Crystal  Symmetry  Case  Theory  Remark  Result
MgRuGe  P4/nmm  -  r²SCAN  -  crystal density 6.36 g/cm3; decomposition energy (negative if stable) -87 meV per atom; crystal binding energy relative to isolated atoms 4.33 eV atom⁻¹; DOS(E_F) 0.31 per eV per atom
Sc3VO6  Ia-3  -  r2SCAN+rVV10  -  K_0 190 GPa
orthorhombic Cu2ZnSiS4  -  neutral vacancy on the Cu sublattice (V_Cu)  r²SCAN  -  change in total cell magnetization due to one vacancy 0.00 Bohr magnetons
CdZn2O3  Cmc21  -  r²SCAN  -  r2SCAN electronic dielectric constant 5.21
Pr1 Pt2 Si1  Pnma, no. 62  (211)-oriented surface  r²SCAN  -  work function 3.8 eV
AgScO2  P63/mmc  (10-10) surface  r2SCAN+rVV10  -  depth of the conduction band minimum below the vacuum level in semilocal DFT 3.23 eV; semilocal ionization energy 5.78 eV
YLF (LiYF4)  -  -  r²SCAN  -  separation between the STH level and the top of the valence band 5.26 eV; stabilisation energy of the self-trapped hole relative to the delocalised hole 1.86 eV
PbSc2I2  R-3m  (0001) surface  r2SCAN+rVV10  -  E_surf 0.1 J m-2
B2 Cs2 O6 Zr1  R-3m, no. 166  -  r²SCAN  -  average volume per atom 16 Å³ per atom
Ga15 O32 Zn8 Zr1  R-3m, no. 166  -  GGA-PBEsol  -  shear modulus G 75 GPa; Young's modulus of elasticity 198 GPa
Mg7 Sn4 Sr3  C2/m, no. 12  -  r2SCAN+rVV10  -  average volume per atom 27 Å³ per atom
Ca16RhSi7O32  Cm  -  r²SCAN  -  magnetization M 0.1 Bohr magnetons per atom
Al1 In1 Mn1 Se4  I-4, no. 82  -  HSEsol  -  theoretical E_gap 2.5 eV
Nb6FeRh  Pm-3  (221) surface  r²SCAN  -  E_surf 2.7 J m-2
As10 Br18 Hg19  P-1, no. 2  -  r2SCAN+rVV10  -  magnetization M 0.0 Bohr magnetons per atom
TaSbO4  P-1  (001) surface  r²SCAN  -  E_surf 0.7 J m-2
bixbyite In2O3  -  O self-interstitial (O_i)  the study of a defect in DD-RSH-CAM (with r2SCAN's lattice and size correction)  -  E_C − E_D (DD-RSH-CAM) 1.82 eV; acceptor charge transition level (CTL) of the defect above E_V in DD-RSH-CAM 3.38 eV; min(E_T − E_V, E_C − E_T) for the deepest defect level in DD-RSH-CAM 1.82 eV
Cd2Sn2As3P  C2  (001) surface  HSE06, as a correction to r2SCAN+rVV10  about 0.4 eV more on a face of like energy  ionisation energy (IE) of the most stable crystal face calculated with HSE06 4.83 eV; EA (HSE06) 4.16 eV
Ga1 O6 Sc3  R-3, no. 148  -  r²SCAN  -  ΔE_f -3.4 eV atom⁻¹
Ga9 Ru2 Tm3  Immm, no. 71  -  r²SCAN  -  average volume per atom 17 Å³ per atom
Cl2 La2 O7 Ta2  C2/m, no. 12  -  r²SCAN  -  ΔE_f -3.3 eV atom⁻¹
orthorhombic Lu2Mo3O12  -  -  r²SCAN  -  crystal density 4.06 g/cm3; decomposition energy (negative if stable) -17 meV per atom; crystal binding energy relative to isolated atoms 6.21 eV atom⁻¹
Bi2 O5 Zr1  Pnma, no. 62  -  r2SCANh  -  average volume per atom 13 Å³ per atom
half-Heusler HfNiPb  -  (110)-oriented surface, no spin  r²SCAN  -  work function 4.2 eV